Simulation summary

Formula & Space group & System & Theory & Remark & Result \\
\hline
amorphous Si3N4 with 4.3 NH2 and 4.3 NH per nm², carrying the product of N-H* + RuCp2 → N-Ru(C5H5)* + CpH & - & reaction Ru(C5H5)* + H2 → RuH(C5H5)* + H* (with that H on an atom that held the fragment), A = 1.16 nm² per cell & ωB97M-V//r2SCAN+rVV10 & not checked against measurements; its edge-sharing tetrahedra may be unusually reactive; one patch of a glass that a learned potential made; the slab has a lower form & energy of the transition state with respect to the separated reactants 0.54 eV; ΔEr for forming the adsorbed products from the non-interacting reactants -0.51 eV \\
gas-phase reaction GaMe2(OEt) → GaMe2(OH) + C2H4 & - & - & ωB97M(2)//PBE0-D3(BJ) & not checked against measurements & reaction enthalpy change, ΔH_rxn (298 K) 54.8 kJ/mol \\
amorphous Si44N62H26 (a model of SiN:H at 20 at.% H concentration) & - & reaction Si-N + HF → Si-F + H-N of one molecule with one Si-N bond, for one 1.76 Å Si–N linkage taken as typical, its attacked Si having 4 bonds to N and its outgoing N having 1 to H and 2 to Si, at 103° and 121° to the linkage & PBE0-D3(BJ) on r2SCAN+rVV10 geometries & not checked against measurements; the glass is a bond-switching model & E(pre-reaction complex) − E(empty glass) − E(free molecule) -0.06 eV \\
amorphous 1:1:2 indium-gallium-zinc oxide & - & O atom (bonded to 1 Ga and 2 Zn; to 1 In, 1 Ga and 2 Zn without the defect; 2.45 Å from the defect) at an O vacancy (charge +2; the missing O was bonded to 1 In, 1 Ga and 2 Zn; nearest metals Zn at 2.4 Å, Zn at 2.4 Å, Ga at 2.6 Å, Zn at 3.3 Å and Ga at 3.4 Å) & r2SCAN & such values missed their lab check; a learned potential made the glass; includes a lasting rearrangement of the glass & ¹⁷O C_Q 4.49 MHz; asymmetry parameter η of the electric field gradient tensor 0.53 \\
aqueous conversion of [Fe(C2HO4)(H2O)5]²⁺ (octahedral, sextet, ligand bound by 1 carboxyl O, protonated at carboxyl O) to [Fe(C2HO4)(H2O)4]²⁺ (octahedral, sextet, ligand bound by 2 carboxyl O, protonated at carboxyl O) & - & balanced by liquid water; ligand, in any protonation state: oxalate & PBE0-D3(BJ)/SMD//B3LYP-D4 with no outer waters & not checked against measurements & ΔG°(25 °C) -6.2 kJ/mol \\
H-terminated Si(100)-(2×1), one H per dimer atom & - & etch step H2O2(g) → H2O (near the surface, with no covalent bond to it) + O (on its neighbour Si and the site's own Si), with the surface's Si-Si (the named bond) parted (the first reaction of H2O2 near the Si-Si back bond of (*Si)2(*SiH)SiF), surface area of 1.18 nm² per cell & RPBE//r2SCAN+rVV10 & not checked against measurements & initial-state adsorption energy E_ads (negative values indicate binding) 0.10 eV; reaction energy from the separated reactants to the product -4.25 eV \\
low-k organosilicate glass (SiCOH) with a 1:3 CH3:Si ratio (Si30C10O55H30 supercell) & - & one Cl2 molecule, energetically preferred site in one glass model, centered 2.6 Å from the nearest atom of the unperturbed network, closest approach Cl–H at 2.91 Å & r2SCAN+rVV10 & not checked against measurements; the glass is a bond-switching model & binding energy of the dissolved species in the host (free gas as zero, negative if bound) -0.50 eV; vibrational zero-point contribution to the solution energy E_sol 0.02 eV \\
InGaZnO4 in a low-density amorphous state at 4.75 g/cm³ & - & O atom (bonded to 1 In, 1 Ga and 1 Zn; 2.84 Å from the defect) at an O vacancy (charge +2; the missing O was bonded to 2 In and 1 Ga; nearest metals In at 1.9 Å, In at 2.5 Å, Ga at 2.7 Å, Ga at 3.4 Å and In at 3.8 Å) & HSE06 on r2SCAN geometries & such values missed their lab check; a learned potential made the glass & ¹⁷O C_Q 6.60 MHz \\
CF4 on bare C54-phase TiSi2(001) & - & molecularly adsorbed at 0.64 per nm² & optB88-vdW & the thin slab distorts; the surface is metastable, as it has a lower form & shortest bond from adsorbate F to surface Ti 2.51 Å \\
MoF6 on hydroxylated monoclinic HfO2(-111) with 2.3 terminal and 2.3 bridging OH per nm² & - & molecularly adsorbed at 0.76 per nm² & RPBE-D3//r2SCAN+rVV10 & not checked against measurements; partly dissociated, with a bond stretched by over 18% & binding energy to the surface (negative if bound) -1.39 eV \\
anatase TiO2:Ga,Cl (2 Ga replacing Ti, 2 Cl replacing O, 8-formula-unit cell) & - & energetically preferred among sampled configurations, mechanically free, P21 structure & r2SCAN+rVV10 & not checked against measurements; the anatase cell is probably only metastable & mean distance between titanium and its coordinating neighbours 1.918 Å; shortest nearest-neighbour bond length at Ti sites 1.729 Å; effective coordination number of Ti 5.1; maximum Ti displacement from the ideal position 0.45 Å; mean distance between gallium and its coordinating neighbours 1.864 Å; shortest nearest-neighbour bond length at Ga sites 1.827 Å \\
metathesis reaction ZnCl2 + SiH2Cl2 → ZnHCl + SiHCl3 in the gas phase & - & - & r2SCAN-D4//ωB97X-D3(BJ) & not checked against measurements & enthalpy change from reactants to products at 298 K 12.8 kJ/mol \\
gas-phase reaction between VCl4 and atomic H yielding VCl3 and HCl by abstraction & - & - & PBE0-D3(BJ)//ωB97X-D3(BJ) & the same calculation in ωB97M-V missed its lab check on activation energies & activation enthalpy at 298 K relative to the separated reactants on the triplet surface 0.6 kJ/mol \\
Mo3Si & No. 223 & V_Mo–H complex, H with 3 Mo and 1 Si neighbors, including Mo vacancy formation, chemical potentials from gaseous H2 for H and the pure element for Mo & r2SCAN & not checked against measurements & E_sol (no ZPE) 2.23 eV; solution energy E_sol including zero-point energy 2.31 eV \\
the gas-phase reaction SiCl(CH3)3 + cyclo[NHSiH2NHSiH2] → Si(CH3)3(NHSiH2NHSiH2Cl) & - & second reactant: a molecular model of a silazane ring of two Si; surface modeled: silicon nitride & ωB97M-V//ωB97X-D3(BJ) & not checked against measurements; a structure keeps a stray imaginary mode & enthalpic barrier at 298 K from infinitely separated reactants along the singlet reaction path 85.8 kJ/mol \\
amorphous Al2O3 with 7.2 OH per nm² & - & W(CO)6 adsorbed on a full inhibitor layer of (dimethylamino)trimethylsilane (bound by SiMe3(NMe2) + H* → SiC3H9* + C2H7N; 2.7 per nm²), 1.11 nm² cell, gas at 10 Pa & transition-state theory on HSE06-D3(BJ)//r2SCAN+rVV10 & not checked against measurements; one patch of a glass that a learned potential made; the slab has a lower form; with estimated vibrations & log10 θeq of the intact molecule at 250 °C, neglecting reactions -6.5 \\
amorphous 1:2:1 indium-gallium-zinc oxide & - & O atom (bonded to 2 In, 1 Ga and 1 Zn; 3.71 Å from the defect) at an O vacancy holding one H (charge -1; as H on metal; the missing O was bonded to 1 In and 2 Ga; nearest metals Ga at 1.9 Å, In at 2.5 Å, Ga at 2.7 Å, In at 3.0 Å and In at 3.6 Å) & r2SCAN & not checked against measurements; a learned potential made the glass; metals trap two of the electrons, and in HSE06 such forms are almost never as stable as charge +1; includes a lasting rearrangement of the glass; without the cell's charged background, about 0.2 eV higher per unit of positive charge; with the core hole its sign may differ & ΔEB(O 1s, initial state) with respect to the pristine-film O average 0.14 eV; initial-state oxygen 1s core-electron binding energy minus that of the same atom without the defect 0.15 eV \\
hydroxylated α-cristobalite SiO2(101) (single silanols, 4.9 OH/nm²) & - & band of the Si-O stretch of O bonded to Hf and Si (mixed with the Hf-O stretch of O bonded to Hf and Si; one mode per cell) at the reacting site before the step O-HfCl3* + H2O → O-HfCl2(OH)* + HCl (earlier: HfCl4 binds at O-H and loses Cl as HCl), in-plane cell area of 1.6 nm² & rev-vdW-DF2 & - & average length of the stretching bonds 1.631 Å \\
the gas-phase dissociation As(tBu)Cl2 → AsCl2 + tBu & - & - & r2SCAN-D4//ωB97X-D3(BJ) & not checked against measurements & energy required to break the bond at T = 0 K 2.18 eV \\
Mo5Si3 & No. 140 & chlorine substitutional on silicon (ClSi), Si 4a site & r2SCAN + defect scattering theory & not checked against measurements; may not be converged with the cell's size; another form has nearly the same energy & Tr(Δρ0)/(3c) (c → 0) 14.2 μΩ cm per at.%; Δρ0,a/c in the dilute limit 12.1 μΩ cm per at.%; residual resistivity increase per at.% of defects along [001], dilute limit 18.5 μΩ cm per at.% \\
gas-phase ion-pair formation e⁻ + NiF(dmap) → Ni(dmap)⁺ + F⁻ + e⁻ & - & dmap: 1-dimethylamino-2-propoxo & ωB97M-V//ωB97X-D3(BJ) & not checked against measurements & thermodynamic threshold energy at 0 K 8.37 eV \\
gas-phase reaction Mo(NtBu)2(OiPr)2 → Mo(NtBu)2(OH)(OiPr) + propene & - & - & PBE0-D3(BJ) & not checked against measurements & enthalpy of activation at 298 K (one step) 235.9 kJ/mol; entropy of activation at 298 K and 1 bar (one step) 10 J/(mol K) \\
clean TiN(100) surface & - & bis(ethylbenzene)molybdenum adsorbed on a full inhibitor layer of acetic acid (bound by AcOH → C2H3O2* + ½ H2; 5.6 per nm²), A = 1.78 nm² per cell & transition-state theory on r2SCAN+rVV10 & not checked against measurements; with estimated vibrations & log10(k_des/s⁻¹) for molecular desorption at 150 °C 12.7 \\
substrate-free ZrO2 film 3 cation layers thick, cut parallel to the (-111) plane of the monoclinic P21/c crystal & - & H2O uptake: 4 per 44 Å² per face & PBEsol on r2SCAN+rVV10 geometries & not checked against measurements; some molecules are loosely bound and turn easily; sensitive to the arrangement of H & vacuum-level difference ΔE_vac between the two sides (absolute value) 0.92 eV \\
bare Cu(111) & - & reaction Ru(tmm)(CO)3 → Ru(tmm)(CO)2* + CO* (Ru(tmm)(CO)3 = tricarbonyl(trimethylenemethane)ruthenium) at a full inhibitor layer of methanesulfonic acid (bound by MeSO3H → CH3SO3* + ½ H2; 5.4 per nm²), 1.48 nm² cell & r2SCAN+rVV10 & not checked against measurements; a higher saddle may lie on the way; a surface atom is drawn up, over an unknown barrier; an unconfirmed saddle; the inhibitors move aside, over an unknown barrier; the reference layer relaxed to a lower form & energy of the transition state with respect to the separated reactants 1.65 eV; activation energy from the adsorbed state 2.15 eV; increase in TS energy caused by the inhibitor, relative to the uninhibited surface, each at its best site 2.40 eV \\
intermediate minimum on the potential energy surface for the gas-phase ligand exchange WF6 + BCl3 → WClF5 + BCl2F & - & spin singlet, original and newly formed bonds coexisting & r2SCAN-D4//ωB97X-D3(BJ) & not checked against measurements & ΔH(298 K) relative to separated reactants 55.5 kJ/mol \\
the gas-phase ion-pair formation e⁻ + Zn(OH)(Me-amd) → Zn(OH)⁻ + Me-amd⁺ (rearranged) + e⁻ & - & Me-amd: N,N'-dimethylacetamidinato & r2SCAN-D4//ωB97X-D3(BJ) & not checked against measurements & thermodynamic threshold energy at 0 K 10.22 eV \\
gas-phase dissociation GeCl3(OtBu)⁺ → GeCl2(OtBu)⁺ + Cl & - & - & ωB97M-V//ωB97X-D3(BJ) & not checked against measurements; the ion is at best metastable & reaction energy for dissociation at 0 K 1.89 eV \\
substitutional Cu on the Al sublattice at the L12 Al3Sc Σ11[1-10](113) STGB & - & substitutional at an Al site 1.4 Å from the GB plane, one solute per 1.11 nm² & r2SCAN & not checked against measurements & segregation energy E_seg (zero: solute substituting in bulk Al3Sc, negative: bound) 0.11 eV \\
the reaction Mo((CH3)3CN)2(N(CH3)2)2* → Mo((CH3)3CN)2(CH3NCH2)(N(CH3)2)* + H* on Mo(110) precovered with 4.6 O per nm² & - & 1.75 nm² cell & harmonic transition-state theory on optB88-vdW//rev-vdW-DF2 & the same calculation in rev-vdW-DF2 missed its lab check on clean surfaces' barriers; may be too fast, as any rise to the separated fragments isn't counted & log10 of the forward rate constant in s⁻¹ at 200 °C 8.6; log10 of the forward rate constant in s⁻¹ at 300 °C 9.3; log10 of the forward rate constant in s⁻¹ at 400 °C 9.8; log10 of the reactive sticking probability at 300 °C, assuming no blocking by the layer 0.0 \\
gaseous GaMe(nPr)⁻ & - & singlet, anion of: methyl(propyl)gallium & ωB97X-D3(BJ) & - & charge on the Ga atom from Hirshfeld population analysis (HPA) -0.18 e; methyl ligand charge (Hirshfeld) -0.39 e; Hirshfeld charge on the propyl ligand -0.43 e \\
single Al atom on free-standing graphene with an N-doped divacancy (4 rim C atoms replaced by N) & - & at its landing site & r2SCAN+rVV10 & this method missed its lab check & normal distance to the central plane of the 2D layer 0.02 Å \\